{"compound": "am-Ga2O3", "system": "O atom (bonded to 3 Ga; 2.87 Å from the defect) at an O vacancy holding one H (charge +1; as H on metal; the missing O was bonded to 3 Ga; nearest metals Ga at 1.8 Å, Ga at 1.9 Å, Ga at 2.4 Å, Ga at 3.3 Å and Ga at 3.6 Å)", "method": "LAK on r²SCAN geometries", "remark": "such values missed their lab check; a learned potential made the glass", "oxygen-17 quadrupolar coupling C_Q [MHz]": 4.98}
{"compound": "a-Si3N4 with an areal density of 4.3 per nm² for NH2 and 4.3 per nm² for NH", "system": "reaction PhCOOH → C7H5O2* + H* (by O-H scission, opening one of the surface's Si-N bonds; PhCOOH = benzoic acid), simulation cell cross-section 1.16 nm²", "method": "HSE06-D3(BJ)//r²SCAN+rVV10", "remark": "r2SCAN+rVV10 missed its lab check on barriers; its edge-sharing tetrahedra may be unusually reactive; one patch of a glass that a learned potential made; the saddle covers only part of the step; the slab has a lower form", "energy barrier with respect to the adsorbed state [eV]": 0.53, "apparent activation energy relative to the separated reactants [eV]": -0.71}